[rev-vdW-DF2] BBB_ads on rhodium (111): shortest B–Rh bond length between adsorbate and surface = 1.96 Å, B–B bond distance in the adsorbate = 1.69 Å